Relaxed structures from a DFT study of the etch step (*Ge)(*GeH)GeBr2 + Br2(g) → (*Ge)GeBr3 + *GeHBr (Br2 breaking the Ge-Ge chain bond; once the site has reacted with 1 HBr) on Ge(110), with one H on each top Ge atom

They can include metastable forms and reference structures, such as a clean host or a free molecule. Learned potentials proposed many of the starting structures, and made any amorphous part.

A slab (BrGe60H23), relaxed in r2SCAN+rVV10 with the first 24 atoms held:
84
Lattice="11.9997 0 0 0 11.3135 0 0 0 22.5" pbc="T T F"
H 2 0.518 6
H 6 0.518 6
H 10 0.518 6
H 0 3.724 6
H 4 3.724 6
H 8 3.724 6
H 2 6.175 6
H 6 6.175 6
H 10 6.175 6
H 0 9.381 6
H 4 9.381 6
H 8 9.381 6
Ge 2 1.414 7.253
Ge 6 1.414 7.253
Ge 10 1.414 7.253
Ge 0 2.828 7.253
Ge 4 2.828 7.253
Ge 8 2.828 7.253
Ge 2 7.071 7.253
Ge 6 7.071 7.253
Ge 10 7.071 7.253
Ge 0 8.485 7.253
Ge 4 8.485 7.253
Ge 8 8.485 7.253
Ge 2.002 -0.001 9.233
Ge 9.998 -0.001 9.233
Ge 0 4.242 9.233
Ge 4.001 4.244 9.233
Ge 7.999 4.244 9.233
Ge 2 5.656 9.232
Ge 6 5.658 9.235
Ge 10 5.656 9.232
Ge 0 9.904 9.231
Ge 4 9.899 9.235
Ge 8 9.899 9.235
Ge 6 11.31 9.232
Ge 2.002 1.409 11.227
Ge 6 1.411 11.226
Ge 9.998 1.409 11.227
Ge 0 2.82 11.22
Ge 4 2.828 11.224
Ge 8 2.828 11.224
Ge 1.997 7.075 11.219
Ge 6 7.075 11.227
Ge 10.003 7.075 11.219
Ge 0 8.494 11.224
Ge 3.999 8.489 11.232
Ge 8.001 8.489 11.232
Ge 2 0 13.225
Ge 10 0 13.225
Ge 0 4.23 13.21
Ge 3.996 4.26 13.203
Ge 8.003 4.26 13.203
Ge 1.987 5.655 13.204
Ge 6 5.67 13.225
Ge 10.012 5.655 13.204
Ge 0 9.898 13.225
Ge 3.992 9.889 13.24
Ge 8.008 9.889 13.24
Ge 6 11.291 13.218
Ge 6 1.506 15.126
Ge 1.997 1.427 15.199
Ge 10.002 1.427 15.199
Ge 0 2.814 15.193
Ge 3.97 2.844 15.185
Ge 8.029 2.845 15.186
Ge 1.993 7.064 15.182
Ge 6 7.09 15.207
Ge 10.007 7.064 15.182
Ge 0 8.456 15.189
Ge 3.984 8.452 15.21
Ge 8.016 8.452 15.209
H 0 3.718 16.44
H 4.002 3.725 16.447
H 7.997 3.726 16.447
H 1.979 6.158 16.427
H 6 6.176 16.447
H 10.021 6.158 16.427
H 0.001 9.348 16.445
H 2.008 0.538 16.454
H 9.99 0.539 16.454
H 3.936 9.334 16.465
H 8.064 9.334 16.464
Br 6 0.235 17.116

A slab (BrGe60H23), relaxed in r2SCAN+rVV10 with the first 24 atoms held:
84
Lattice="11.9997 0 0 0 11.3135 0 0 0 25" pbc="T T F"
H 2 0.518 6
H 6 0.518 6
H 10 0.518 6
H 0 3.724 6
H 4 3.724 6
H 8 3.724 6
H 2 6.175 6
H 6 6.175 6
H 10 6.175 6
H 0 9.381 6
H 4 9.381 6
H 8 9.381 6
Ge 2 1.414 7.253
Ge 6 1.414 7.253
Ge 10 1.414 7.253
Ge 0 2.828 7.253
Ge 4 2.828 7.253
Ge 8 2.828 7.253
Ge 2 7.071 7.253
Ge 6 7.071 7.253
Ge 10 7.071 7.253
Ge 0 8.485 7.253
Ge 4 8.485 7.253
Ge 8 8.485 7.253
Ge 9.998 -0.001 9.232
Ge 0 4.242 9.233
Ge 4.001 4.243 9.233
Ge 7.998 4.243 9.233
Ge 2 5.656 9.232
Ge 6 5.658 9.235
Ge 10 5.656 9.232
Ge 0 9.904 9.231
Ge 4 9.898 9.236
Ge 8 9.898 9.236
Ge 2.002 11.312 9.232
Ge 6 11.31 9.232
Ge 2.002 1.409 11.226
Ge 6 1.41 11.227
Ge 9.997 1.409 11.226
Ge 0 2.819 11.219
Ge 4.001 2.828 11.225
Ge 7.999 2.828 11.225
Ge 1.996 7.076 11.219
Ge 6 7.074 11.228
Ge 10.003 7.075 11.219
Ge -0.001 8.493 11.222
Ge 3.999 8.489 11.232
Ge 8 8.489 11.232
Ge 2 -0.001 13.224
Ge 10 0 13.224
Ge 0 4.229 13.209
Ge 3.997 4.259 13.205
Ge 8.003 4.259 13.204
Ge 1.987 5.654 13.202
Ge 6 5.67 13.226
Ge 10.012 5.655 13.202
Ge 0 9.897 13.224
Ge 3.992 9.889 13.241
Ge 8.008 9.889 13.24
Ge 6 11.291 13.219
Ge 6 1.503 15.128
Ge 1.998 1.426 15.198
Ge 10.002 1.426 15.199
Ge 0 2.813 15.191
Ge 3.972 2.843 15.187
Ge 8.029 2.843 15.184
Ge 1.992 7.064 15.18
Ge 6.001 7.089 15.21
Ge 10.006 7.065 15.179
Ge 0 8.456 15.189
Ge 3.985 8.45 15.209
Ge 8.015 8.452 15.21
H 0.002 3.716 16.438
H 4.005 3.723 16.449
H 7.996 3.723 16.446
H 1.978 6.157 16.425
H 6.001 6.173 16.449
H 10.018 6.158 16.424
H -0.001 9.348 16.445
H 2.011 0.538 16.454
H 9.99 0.538 16.455
H 3.936 9.333 16.465
H 8.064 9.334 16.465
Br 6.003 0.231 17.118

A slab (Br2Ge60H24), relaxed in r2SCAN+rVV10 with the first 24 atoms held:
86
Lattice="11.9997 0 0 0 11.3135 0 0 0 25" pbc="T T F"
H 2 0.518 6
H 6 0.518 6
H 10 0.518 6
H 0 3.724 6
H 4 3.724 6
H 8 3.724 6
H 2 6.175 6
H 6 6.175 6
H 10 6.175 6
H 0 9.381 6
H 4 9.381 6
H 8 9.381 6
Ge 2 1.414 7.253
Ge 6 1.414 7.253
Ge 10 1.414 7.253
Ge 0 2.828 7.253
Ge 4 2.828 7.253
Ge 8 2.828 7.253
Ge 2 7.071 7.253
Ge 6 7.071 7.253
Ge 10 7.071 7.253
Ge 0 8.485 7.253
Ge 4 8.485 7.253
Ge 8 8.485 7.253
Ge 2.014 0.004 9.224
Ge 7.985 4.232 9.228
Ge 11.995 4.243 9.22
Ge 2.003 5.646 9.226
Ge 5.995 5.658 9.233
Ge 9.989 5.657 9.231
Ge 0.019 9.916 9.216
Ge 4.009 9.908 9.234
Ge 7.986 9.91 9.233
Ge 10 11.296 9.219
Ge 6.001 0.02 9.289
Ge 4.007 4.227 9.251
Ge 2.002 1.389 11.23
Ge 9.994 1.384 11.206
Ge 8.008 2.806 11.211
Ge 11.992 2.796 11.181
Ge 2.013 7.07 11.205
Ge 5.985 7.08 11.218
Ge 10.007 7.161 11.157
Ge 0.026 8.515 11.204
Ge 3.992 8.498 11.223
Ge 7.972 8.524 11.24
Ge 4 2.801 11.256
Ge 5.993 1.388 11.377
Ge 11.992 4.294 13.083
Ge 8.114 4.358 13.065
Ge 10.065 5.773 13.114
Ge 2.022 5.612 13.16
Ge 6.04 5.622 13.167
Ge 11.985 9.89 13.226
Ge 1.977 11.308 13.242
Ge 9.984 11.311 13.222
Ge 4.041 4.198 13.252
Ge 3.937 9.814 13.288
Ge 7.991 9.878 13.301
Ge 5.934 11.218 13.436
H 6.825 2.316 14.811
Ge 10.034 1.501 15.132
Ge 11.955 2.949 15.059
Ge 8.177 3.037 15.053
Ge 1.859 1.493 15.158
Ge 1.95 6.963 15.155
Ge 6.029 6.978 15.16
Ge 10.028 7.06 15.174
Ge 3.977 8.259 15.178
Ge 0.021 8.443 15.186
Ge 8.005 8.394 15.233
Ge 3.886 2.851 15.318
Ge 5.488 1.012 15.737
H 11.958 3.832 16.319
H 8.021 3.886 16.316
H 1.567 0.648 16.396
H 10.101 0.686 16.427
H 1.891 6.048 16.39
H 6.034 6.054 16.392
H 10.061 6.08 16.361
H 0.064 9.324 16.446
H 3.802 3.783 16.539
H 3.975 9.022 16.493
H 7.985 9.264 16.499
Br 7.251 0.935 17.328
Br 4.066 11.3 17.395

A slab (Br4Ge60H24), relaxed in r2SCAN+rVV10 with the first 24 atoms held:
88
Lattice="11.9997 0 0 0 11.3135 0 0 0 25" pbc="T T F"
H 2 0.518 6
H 6 0.518 6
H 10 0.518 6
H 0 3.724 6
H 4 3.724 6
H 8 3.724 6
H 2 6.175 6
H 6 6.175 6
H 10 6.175 6
H 0 9.381 6
H 4 9.381 6
H 8 9.381 6
Ge 2 1.414 7.253
Ge 6 1.414 7.253
Ge 10 1.414 7.253
Ge 0 2.828 7.253
Ge 4 2.828 7.253
Ge 8 2.828 7.253
Ge 2 7.071 7.253
Ge 6 7.071 7.253
Ge 10 7.071 7.253
Ge 0 8.485 7.253
Ge 4 8.485 7.253
Ge 8 8.485 7.253
Ge 0.003 4.245 9.229
Ge 4.006 4.241 9.228
Ge 7.991 4.231 9.248
Ge 2.007 5.657 9.234
Ge 6.001 5.659 9.241
Ge 9.99 5.65 9.229
Ge 0.001 9.897 9.232
Ge 3.999 9.897 9.239
Ge 8.001 9.901 9.23
Ge 2 11.309 9.228
Ge 6 11.303 9.247
Ge 10.001 11.312 9.229
Ge 2.005 1.407 11.214
Ge 10.001 1.418 11.209
Ge 0.005 2.823 11.207
Ge 3.995 2.836 11.222
Ge 1.994 7.06 11.237
Ge 10.005 7.063 11.22
Ge 4.009 8.472 11.221
Ge 7.986 8.471 11.2
Ge 11.997 8.48 11.218
Ge 5.999 1.42 11.278
Ge 8.006 2.837 11.264
Ge 5.997 7.041 11.266
Ge 5.991 11.091 13.115
Ge 10.025 0.03 13.204
Ge 4.008 4.249 13.212
Ge 11.998 4.242 13.18
Ge 1.998 5.642 13.222
Ge 10.003 5.647 13.196
Ge 8.084 9.865 13.233
Ge 11.986 9.877 13.214
Ge 1.963 11.31 13.205
Ge 8.01 4.234 13.273
Ge 6.019 5.673 13.306
Ge 3.924 9.832 13.285
H 5.073 1.649 14.89
Ge 3.911 2.666 15.065
Ge 1.872 1.389 15.197
Ge 10.018 1.414 15.201
Ge 11.96 2.843 15.151
Ge 1.988 7.036 15.21
Ge 10.045 7.047 15.174
Ge 0.019 8.454 15.19
Ge 8.085 8.466 15.205
Ge 8.119 2.896 15.32
Ge 6.051 7.137 15.291
Ge 3.98 8.417 15.271
H 6.812 2.135 15.464
H 1.802 0.476 16.419
H 10.138 0.479 16.406
H 11.985 3.739 16.399
H 1.917 6.13 16.445
H 10.047 6.144 16.418
H 0.003 9.355 16.434
H 8.279 9.444 16.368
H 8.304 3.87 16.482
H 6.139 6.217 16.504
H 3.831 9.382 16.451
Br 4.337 3.992 16.921
Ge 6.119 10.862 17.079
Br 4.138 0.479 18.062
Br 7.773 0.855 18.24
Br 6.212 8.849 18.427

A slab (Br2Ge60H24), relaxed in r2SCAN+rVV10 with the first 24 atoms held:
86
Lattice="11.9997 0 0 0 11.3135 0 0 0 27.5" pbc="T T F"
H 2 0.518 6
H 6 0.518 6
H 10 0.518 6
H 0 3.724 6
H 4 3.724 6
H 8 3.724 6
H 2 6.175 6
H 6 6.175 6
H 10 6.175 6
H 0 9.381 6
H 4 9.381 6
H 8 9.381 6
Ge 2 1.414 7.253
Ge 6 1.414 7.253
Ge 10 1.414 7.253
Ge 0 2.828 7.253
Ge 4 2.828 7.253
Ge 8 2.828 7.253
Ge 2 7.071 7.253
Ge 6 7.071 7.253
Ge 10 7.071 7.253
Ge 0 8.485 7.253
Ge 4 8.485 7.253
Ge 8 8.485 7.253
Ge 2.014 0.004 9.224
Ge 7.985 4.232 9.228
Ge 11.995 4.243 9.22
Ge 2.003 5.646 9.226
Ge 5.995 5.658 9.233
Ge 9.989 5.657 9.231
Ge 0.019 9.916 9.216
Ge 4.009 9.908 9.234
Ge 7.986 9.91 9.233
Ge 10 11.296 9.219
Ge 6.001 0.02 9.289
Ge 4.007 4.227 9.251
Ge 2.002 1.389 11.23
Ge 9.994 1.384 11.206
Ge 8.008 2.806 11.211
Ge 11.992 2.796 11.181
Ge 2.013 7.07 11.205
Ge 5.985 7.08 11.218
Ge 10.007 7.161 11.157
Ge 0.026 8.515 11.204
Ge 3.992 8.498 11.223
Ge 7.972 8.524 11.24
Ge 4 2.801 11.256
Ge 5.993 1.388 11.377
Ge 11.992 4.294 13.083
Ge 8.114 4.358 13.065
Ge 10.065 5.773 13.114
Ge 2.022 5.612 13.16
Ge 6.04 5.622 13.167
Ge 11.985 9.89 13.226
Ge 1.977 11.308 13.242
Ge 9.984 11.311 13.222
Ge 4.041 4.198 13.252
Ge 3.937 9.814 13.288
Ge 7.991 9.878 13.301
Ge 5.934 11.218 13.436
H 6.825 2.316 14.811
Ge 10.034 1.501 15.132
Ge 11.955 2.949 15.059
Ge 8.177 3.037 15.053
Ge 1.859 1.493 15.158
Ge 1.95 6.963 15.155
Ge 6.029 6.978 15.16
Ge 10.028 7.06 15.174
Ge 3.977 8.259 15.178
Ge 0.021 8.443 15.186
Ge 8.005 8.394 15.233
Ge 3.886 2.851 15.318
Ge 5.488 1.012 15.737
H 11.958 3.832 16.319
H 8.022 3.886 16.316
H 1.567 0.648 16.396
H 10.101 0.686 16.427
H 1.891 6.048 16.39
H 6.034 6.054 16.392
H 10.061 6.08 16.361
H 0.064 9.324 16.446
H 3.802 3.783 16.539
H 3.975 9.022 16.493
H 7.985 9.264 16.499
Br 7.251 0.935 17.328
Br 4.066 11.3 17.395

A slab (Br4Ge60H24), relaxed in r2SCAN+rVV10 with the first 24 atoms held:
88
Lattice="11.9997 0 0 0 11.3135 0 0 0 27.5" pbc="T T F"
H 2 0.518 6
H 6 0.518 6
H 10 0.518 6
H 0 3.724 6
H 4 3.724 6
H 8 3.724 6
H 2 6.175 6
H 6 6.175 6
H 10 6.175 6
H 0 9.381 6
H 4 9.381 6
H 8 9.381 6
Ge 2 1.414 7.253
Ge 6 1.414 7.253
Ge 10 1.414 7.253
Ge 0 2.828 7.253
Ge 4 2.828 7.253
Ge 8 2.828 7.253
Ge 2 7.071 7.253
Ge 6 7.071 7.253
Ge 10 7.071 7.253
Ge 0 8.485 7.253
Ge 4 8.485 7.253
Ge 8 8.485 7.253
Ge 2.013 0.004 9.224
Ge 4.006 4.228 9.249
Ge 7.985 4.234 9.225
Ge 11.996 4.243 9.224
Ge 2.005 5.649 9.23
Ge 5.994 5.659 9.231
Ge 9.989 5.657 9.231
Ge 0.02 9.915 9.216
Ge 4.008 9.907 9.238
Ge 7.985 9.91 9.233
Ge 10 11.295 9.217
Ge 6 0.019 9.29
Ge 2.002 1.386 11.232
Ge 9.996 1.382 11.203
Ge 8.01 2.804 11.205
Ge 11.992 2.796 11.186
Ge 2.013 7.072 11.211
Ge 5.983 7.081 11.215
Ge 10.007 7.16 11.16
Ge 0.025 8.515 11.202
Ge 3.995 8.504 11.235
Ge 7.969 8.521 11.237
Ge 3.998 2.801 11.252
Ge 5.993 1.392 11.376
Ge 11.985 4.286 13.095
Ge 8.11 4.36 13.052
Ge 10.061 5.774 13.119
Ge 4.035 4.203 13.24
Ge 2.014 5.612 13.165
Ge 6.037 5.625 13.163
Ge 11.985 9.884 13.225
Ge 1.977 11.299 13.241
Ge 9.984 11.304 13.213
Ge 3.945 9.815 13.314
Ge 7.99 9.876 13.297
Ge 5.943 11.233 13.447
H 6.797 2.421 14.919
Ge 10.01 1.487 15.123
Ge 11.939 2.931 15.07
Ge 8.198 3.076 15.059
Ge 1.848 1.478 15.155
Ge 1.948 6.955 15.165
Ge 6.035 6.965 15.166
Ge 10.026 7.064 15.182
Ge 3.98 8.242 15.198
Ge 0.023 8.44 15.189
Ge 8 8.397 15.232
Ge 3.84 2.882 15.313
Ge 5.479 1.074 15.744
H 11.942 3.809 16.333
H 8.159 3.961 16.304
H 1.584 0.637 16.401
H 10.049 0.669 16.418
H 1.882 6.04 16.399
H 6.061 6.026 16.381
H 10.058 6.088 16.37
H 0.067 9.328 16.445
H 3.686 3.841 16.5
H 3.974 8.993 16.519
H 7.974 9.28 16.492
Br 7.229 1.095 17.442
Br 4.108 11.287 17.38
Br 5.943 3.556 18.519
Br 4.761 5.483 19.134

A slab (Br4Ge60H24), relaxed in r2SCAN+rVV10 with the first 24 atoms held:
88
Lattice="11.9997 0 0 0 11.3135 0 0 0 27.5" pbc="T T F"
H 2 0.518 6
H 6 0.518 6
H 10 0.518 6
H 0 3.724 6
H 4 3.724 6
H 8 3.724 6
H 2 6.175 6
H 6 6.175 6
H 10 6.175 6
H 0 9.381 6
H 4 9.381 6
H 8 9.381 6
Ge 2 1.414 7.253
Ge 6 1.414 7.253
Ge 10 1.414 7.253
Ge 0 2.828 7.253
Ge 4 2.828 7.253
Ge 8 2.828 7.253
Ge 2 7.071 7.253
Ge 6 7.071 7.253
Ge 10 7.071 7.253
Ge 0 8.485 7.253
Ge 4 8.485 7.253
Ge 8 8.485 7.253
Ge 2.014 0.003 9.224
Ge 7.985 4.231 9.229
Ge 11.995 4.245 9.218
Ge 2.004 5.646 9.227
Ge 5.995 5.658 9.233
Ge 9.987 5.658 9.232
Ge 0.02 9.915 9.217
Ge 4.01 9.909 9.233
Ge 7.984 9.91 9.234
Ge 10 11.295 9.219
Ge 6.001 0.022 9.289
Ge 4.007 4.226 9.252
Ge 2.005 1.385 11.232
Ge 9.992 1.381 11.209
Ge 8.007 2.806 11.214
Ge 11.994 2.79 11.174
Ge 2.014 7.071 11.204
Ge 5.984 7.078 11.218
Ge 10.005 7.166 11.156
Ge 0.027 8.517 11.207
Ge 3.992 8.498 11.221
Ge 7.968 8.523 11.239
Ge 4.001 2.801 11.257
Ge 5.993 1.386 11.379
Ge 11.995 4.319 13.056
Ge 8.114 4.359 13.068
Ge 10.059 5.782 13.115
Ge 2.034 5.621 13.165
Ge 6.039 5.621 13.169
Ge 11.989 9.889 13.232
Ge 1.981 11.309 13.247
Ge 9.98 11.299 13.219
Ge 4.042 4.193 13.256
Ge 3.938 9.81 13.287
Ge 7.985 9.869 13.305
Ge 5.931 11.216 13.439
H 6.814 2.325 14.809
Ge 11.938 2.914 14.99
Ge 10.007 1.487 15.132
Ge 8.165 3.04 15.058
Ge 1.863 1.495 15.171
Ge 1.956 6.964 15.166
Ge 6.029 6.974 15.164
Ge 10.035 7.057 15.182
Ge 3.982 8.261 15.182
Ge 0.026 8.441 15.194
Ge 8.007 8.386 15.239
Ge 3.888 2.858 15.331
Ge 5.471 1.002 15.741
H 8.02 3.881 16.325
H 11.881 3.862 16.255
H 1.533 0.654 16.398
H 10.113 0.693 16.435
H 1.899 6.039 16.392
H 6.03 6.047 16.393
H 10.072 6.068 16.361
H 3.826 3.793 16.549
H 3.989 9.032 16.492
H 0.066 9.325 16.451
H 7.986 9.26 16.502
Br 7.243 0.912 17.314
Br 4.043 11.311 17.393
Br 0.865 3.622 18.076
Br 1.975 3.569 20.158

A slab (Br4Ge60H24), relaxed in r2SCAN+rVV10 with the first 24 atoms held:
88
Lattice="11.9997 0 0 0 11.3135 0 0 0 27.5" pbc="T T F"
H 2 0.518 6
H 6 0.518 6
H 10 0.518 6
H 0 3.724 6
H 4 3.724 6
H 8 3.724 6
H 2 6.175 6
H 6 6.175 6
H 10 6.175 6
H 0 9.381 6
H 4 9.381 6
H 8 9.381 6
Ge 2 1.414 7.253
Ge 6 1.414 7.253
Ge 10 1.414 7.253
Ge 0 2.828 7.253
Ge 4 2.828 7.253
Ge 8 2.828 7.253
Ge 2 7.071 7.253
Ge 6 7.071 7.253
Ge 10 7.071 7.253
Ge 0 8.485 7.253
Ge 4 8.485 7.253
Ge 8 8.485 7.253
Ge 2.014 0.002 9.222
Ge 7.985 4.23 9.231
Ge 11.995 4.243 9.22
Ge 2.003 5.646 9.227
Ge 5.997 5.659 9.232
Ge 9.988 5.656 9.23
Ge 0.018 9.915 9.217
Ge 4.01 9.908 9.235
Ge 7.986 9.91 9.233
Ge 10 11.297 9.22
Ge 6.001 0.021 9.289
Ge 4.007 4.23 9.25
Ge 2.001 1.389 11.226
Ge 9.996 1.385 11.207
Ge 8.009 2.807 11.218
Ge 11.993 2.798 11.181
Ge 2.012 7.071 11.205
Ge 5.987 7.08 11.216
Ge 10.004 7.157 11.158
Ge 0.022 8.513 11.203
Ge 3.992 8.496 11.222
Ge 7.973 8.524 11.24
Ge 4.001 2.798 11.253
Ge 5.995 1.387 11.379
Ge 11.992 4.294 13.085
Ge 8.113 4.355 13.079
Ge 10.064 5.771 13.117
Ge 9.985 0.002 13.224
Ge 4.042 4.216 13.239
Ge 2.017 5.62 13.166
Ge 6.048 5.631 13.171
Ge 11.98 9.883 13.227
Ge 1.975 11.294 13.226
Ge 3.938 9.806 13.291
Ge 7.996 9.879 13.299
Ge 5.934 11.213 13.436
H 6.812 2.322 14.831
Ge 1.831 1.47 15.145
Ge 10.023 1.502 15.137
Ge 11.945 2.948 15.06
Ge 8.165 3.04 15.076
Ge 1.958 6.963 15.167
Ge 6.043 6.987 15.164
Ge 10.033 7.059 15.176
Ge 3.986 8.258 15.187
Ge 0.026 8.439 15.192
Ge 8.016 8.4 15.23
Ge 3.872 2.809 15.271
Ge 5.491 0.992 15.75
H 11.967 3.826 16.323
H 8.014 3.882 16.343
H 1.556 0.623 16.384
H 10.108 0.684 16.428
H 1.896 6.039 16.396
H 6.063 6.063 16.389
H 10.065 6.076 16.358
H 0.065 9.327 16.447
H 3.702 3.773 16.51
H 3.984 9.025 16.499
H 8 9.269 16.496
Br 7.261 0.884 17.318
Br 4.055 11.306 17.4
Br 5 4.006 18.145
Br 6.38 4.476 19.991

A slab (Br4Ge60H24), relaxed in r2SCAN+rVV10 with the first 24 atoms held:
88
Lattice="11.9997 0 0 0 11.3135 0 0 0 27.5" pbc="T T F"
H 2 0.518 6
H 6 0.518 6
H 10 0.518 6
H 0 3.724 6
H 4 3.724 6
H 8 3.724 6
H 2 6.175 6
H 6 6.175 6
H 10 6.175 6
H 0 9.381 6
H 4 9.381 6
H 8 9.381 6
Ge 2 1.414 7.253
Ge 6 1.414 7.253
Ge 10 1.414 7.253
Ge 0 2.828 7.253
Ge 4 2.828 7.253
Ge 8 2.828 7.253
Ge 2 7.071 7.253
Ge 6 7.071 7.253
Ge 10 7.071 7.253
Ge 0 8.485 7.253
Ge 4 8.485 7.253
Ge 8 8.485 7.253
Ge 2.011 0.001 9.226
Ge 11.998 4.247 9.231
Ge 7.992 4.253 9.222
Ge 1.999 5.657 9.245
Ge 5.994 5.66 9.237
Ge 9.996 5.658 9.225
Ge 0.014 9.9 9.227
Ge 3.999 9.89 9.237
Ge 7.997 9.894 9.241
Ge 5.998 11.306 9.22
Ge 10.001 11.308 9.234
Ge 3.998 4.245 9.254
Ge 2.005 1.421 11.209
Ge 6.002 1.408 11.198
Ge 9.983 1.439 11.204
Ge 0.005 2.828 11.217
Ge 7.987 2.845 11.207
Ge 5.986 7.057 11.243
Ge 10.007 7.093 11.196
Ge 0.012 8.48 11.212
Ge 3.991 8.472 11.232
Ge 7.986 8.487 11.246
Ge 4.008 2.824 11.264
Ge 2.013 7.031 11.273
Ge 11.943 9.955 13.148
Ge 9.944 0.036 13.188
Ge 0.017 4.222 13.22
Ge 8.045 4.288 13.172
Ge 10.048 5.67 13.161
Ge 3.976 9.881 13.22
Ge 7.979 9.9 13.249
Ge 1.982 11.299 13.168
Ge 5.963 11.286 13.155
Ge 4.069 4.197 13.326
Ge 2.02 5.627 13.323
Ge 6.03 5.674 13.272
H 5.894 0.933 14.357
Ge 10.033 7.078 15.129
Ge 11.942 8.571 15.108
Ge 1.876 1.316 15.191
Ge 9.952 1.417 15.185
Ge 11.949 2.787 15.182
Ge 8.196 3.072 15.247
Ge 1.925 7.201 15.199
Ge 8.028 8.43 15.197
Ge 3.981 8.493 15.224
Ge 5.99 7.105 15.25
Ge 3.824 2.777 15.427
H 6.809 2.507 15.543
H 8.546 4.091 16.333
H 1.784 0.362 16.386
H 9.94 0.527 16.435
H 11.97 3.665 16.441
H 10.104 6.202 16.391
H 11.905 9.449 16.372
H 6.002 6.191 16.487
H 1.718 6.489 16.533
H 8.179 9.261 16.479
H 3.964 9.419 16.45
Br 3.152 4.382 17.02
Br 6.541 11.215 17.054
Ge 5.151 1.755 17.329
Br 6.387 3.253 18.595
Br 3.518 0.956 18.781
